Calculated properties

| Compound | Space group | Case | Theory | Remark | Result |
|---|---|---|---|---|---|
| alpha-Al₂O₃ | R3̄c | P_O, charge state +5, P relaxed off-center, resembling an interstitial–vacancy pair | PBEsol (partly with r2SCAN force constants) + T-matrix | not checked against measurements; the defect's scattering is probably a little low; a weak resonance can come from the cell's size | resonant phonon-scattering frequency 3.3 THz |
| interstitial H near the interface of GeO2 on Ge(001) | - | 0.8 Å into the amorphous GeO2 from interface 1, bonded to 1 O at charge +1, bonded to 1 O at charge -1 | HSE06 | one site in one model; the H stays a proton, with its electrons on the stack's own atoms | net spin moment (charge state 0) 1 μB; length of the H atom's shortest bond, to O (charge state 0) 0.968 Å; intrinsic atomic orbital (IAO) charge of the H atom (charge state 0) 0.38 e; largest Hirshfeld spin of one atom, on Ge (charge state 0) 0.42 μB |
| rutile TiO₂ | - | (100) film strained 25% of the way to the lattice of RhO2, space group Pnn2 | PBEsol | not checked against measurements | calculated band gap 1.9 eV |
| non-crystalline SiO₂ with 4.1 surface OH groups per square nanometer | - | HfCl4 adsorbed on a full inhibitor layer of bis(dimethylamino)dimethylsilane (bound by SiMe2(NMe2)2 + H* → SiC4H12N* + C2H7N; 2.1 per nm²), less one molecule per cell,, surface cell area 1.45 nm² | transition-state theory on ωB97M-V//r2SCAN+rVV10 | not checked against measurements; one patch of a glass that a learned potential made; the reference layer relaxed to a lower form; the slab has a lower form; with estimated vibrations | Arrhenius activation energy of molecular desorption (250 °C) 1.41 eV; log10 of the rate constant of molecular desorption in s⁻¹ (150 °C) 1.2; log10 of the rate constant of molecular desorption in s⁻¹ (250 °C) 4.4; log10 of the rate constant of molecular desorption in s⁻¹ (350 °C) 6.6 |
| single Ru adatom at a B-type step on Ru(0001) | - | - | r2SCAN+rVV10 | this method missed its lab check on metal adatoms; the program warned about an electronic state; functionals disagree on its spin; the slab's magnetism may be an artefact | adsorption energy at the step's foot, from the free atom (negative if bound) -5.861 eV |
| Hf₀.₅Zr₀.₅O₂ in the centrosymmetric, antipolar orthorhombic Pbca structure | - | film constrained in plane to the (001) net of the polar phase, biaxially strained by +2%, own lowest-energy orientation, alloy modeled by one Hf₁₆Zr₁₆O₆₄ SQS | LDA | not checked against measurements | shortest edge of the pseudocubic cell 4.886 Å; middle edge of the pseudocubic cell 5.097 Å; longest edge of the pseudocubic cell 5.302 Å |
| interstitial O at the coincidence interface of NiAl(110) with two sheets of graphene | - | area per solute 1.04 nm², commensurate at 9:20 surface cells, twist angle of 30°, in-plane strains of 0.8% and -1.2% in the graphene | r2SCAN+rVV10 | the same calculation in r2SCAN missed its lab check; an idealized interface, with no sites tried inside the graphene | Rice-Wang change in the work of separation per solute atom (negative if embrittling) (solute on the graphene fracture surface) 4.23 eV; change in the work of separation per area (solute on the graphene fracture surface) 0.65 J/m² |
| Nb at a Σ = 11 (113)[11̄0] symmetric tilt GB in body-centred cubic Mo | - | 1 solute atom per 0.99 nm² | r2SCAN | not checked against measurements | free-surface segregation energy from a substitutional site in bulk Mo (negative if bound) (solute left where the cleavage finds it) -0.09 eV |